DFT results

DFT-r2SCAN run on NiIr3 (space group I4/mmm), (112) surface finished: vacuum work function = 5.34 eV
r2SCAN+rVV10 run on Mg2Sc2O5 (space group R-3m) finished: shear modulus of elasticity = 59 GPa, Young's modulus E = 147 GPa
r2SCAN+rVV10 run on Ca3GeSe2S2 (space group Cm) finished: calculated band gap = 1.03 eV
DFT-r2SCAN run on Mn2Os3Si (space group Cmcm) finished: formation energy per atom = -0.24 eV per atom
G₀W₀@r2SCAN run on RbSnP (space group P6_3mc), start: r²SCAN finished: smallest vertical quasi-particle gap at the G₀W₀ level with an r²SCAN reference = 1.43 eV, minimum direct gap minus fundamental gap from G0W0 on top of r2SCAN = 0.00 eV
DFT-r2SCAN run on LiLa2YTa2O8F4 (space group P2/c) finished: net magnetization = 0.00 μB/atom
DFT-r2SCAN run on ZnInGeN3 (space group P2_1) finished: bulk modulus K = 165 GPa
DFT-r2SCAN run on AgCuVO4 (space group Pnma) finished: net magnetization = 0.00 μB/atom
r2SCAN+rVV10 run on BiNiSe (space group Pmn2_1) finished: shear modulus of elasticity = 41 GPa, Young's modulus E = 106 GPa
r2SCAN+U run on Co2O3 (space group I4_1/amd) finished: net magnetization = 0.00 μB/atom
DFT-r2SCAN run on Y3NiPd (space group R-3) finished: formation energy per atom = -0.50 eV per atom
DFT-r2SCAN run on ZrSiSb (space group Pnma), (011) surface finished: surface energy = 1.21 J/m^2
evGW0 from r2SCAN run on Hf2TiO6 (space group P21/c) finished: minimum vertical QP gap in eigenvalue-only self-consistent GW with fixed W (evGW0) = 5.64 eV
r2SCAN+rVV10 run on Sr2AgAsTe (space group P6_3/mmc) finished: D_calc = 5.52 g/cm^3, formation energy with respect to competing phases = 9 meV/atom, atomization energy per atom = 3.88 eV per atom
r2SCAN+rVV10 run on HgCdP4 (space group F222) finished: volume = 22.1 Å^3/atom
DFT-r2SCAN run on Sc11ThN12 (space group C2/m) finished: net magnetization = 0.00 μB/atom